First-principles data

| crystal | symmetry | case | method | remark | result | experiment |
|---|---|---|---|---|---|---|
| Ag3Hf2F14 | No. 2 | - | r²SCAN | - | ΔEf -2.7 eV atom⁻¹ | - |
| AgBSe2 | C2/c | - | r2SCAN+rVV10 | - | convex hull distance ΔE_hull 86 meV atom⁻¹; cohesion energy 3.80 eV atom⁻¹; ρ_calc 5.84 g/cc | - |
| K2S3O6 | No. 62 | - | r²SCAN | - | electron Fröhlich coupling constant 11.6; αh 13.7; averaged LO-phonon energy ELO 30 meV | - |
| CdI2-type TiCl2 | P-3m1 | - | r2SCAN+U+rVV10 | - | average second-order on-site IFC of Ti atoms 130 N/m; average second-order on-site IFC of Cl atoms 85 N/m | - |
| C4H18Cl6Hg3N2O2S2 | No. 2 | conduction electrons | HSE06+SOC | - | Seebeck coefficient (1e+18 cm⁻³ doping, 900 K) -654 μV K⁻¹; Seebeck coefficient (1e+19 cm⁻³ doping, 900 K) -456 μV K⁻¹; Seebeck coefficient (1e+20 cm⁻³ doping, 900 K) -259 μV K⁻¹; Seebeck coefficient (1e+21 cm⁻³ doping, 900 K) -68 μV K⁻¹ | - |
| LaRhSi | P213 | - | r²SCAN | - | plasma energy ħω_p 2.2 eV; rms Fermi velocity 0.38 ×10⁶ m/s; sum of the spin-up and spin-down DOS at the Fermi energy 0.29 per eV per atom; electron-phonon coupling parameter λep 0.32; transport EPC parameter 0.31; λtr-weighted median phonon energy 11 meV | - |
| RbSnIO6 | No. 182 | hole carriers | HSE06+SOC | The holes are so heavy that they may hop rather than move in bands, which the calculation assumes | Seebeck coefficient (1e+18 cm⁻³ doping, 600 K) 807 μV K⁻¹; Seebeck coefficient (1e+19 cm⁻³ doping, 600 K) 609 μV K⁻¹; Seebeck coefficient (1e+20 cm⁻³ doping, 600 K) 411 μV K⁻¹; Seebeck coefficient (1e+21 cm⁻³ doping, 600 K) 215 μV K⁻¹ | - |
| perovskite LaWN3 | - | - | HSE06+SOC | - | undoped Seebeck coefficient at 900 K -203 μV K⁻¹ | - |
| CaAl2O4 | No. 11 | - | r²SCAN | - | thermal expansion coefficient along the a axis at room temperature 7.0 ppm/K; linear thermal expansion coefficient αb at room temperature 8.1 ppm/K; axial thermal expansivity αc at room temperature 8.6 ppm/K | CaAl2O4 (P21/c): linear thermal expansion coefficient 6.8 10⁻⁶/K (273 to 1473 K) |
| Ca2V2O7 | No. 12 | - | r²SCAN | - | strongest infrared line wavenumber 745 cm⁻¹; highest infrared intensity among the vibrational modes 3152 km/mol; total IR intensity 10830 km/mol; highest polar LO phonon frequency 993 cm⁻¹ | - |
| (H3O)NO3 | Pna21 | - | r2SCAN+rVV10 | - | average second-order on-site IFC of N atoms 961 N/m; average second-order on-site IFC of H atoms 202 N/m; average second-order on-site IFC of O atoms 459 N/m | - |
| SrSi6 | No. 63 | - | r²SCAN | - | average second-order on-site IFC of Sr atoms 59 N/m; average second-order on-site IFC of Si atoms 148 N/m | - |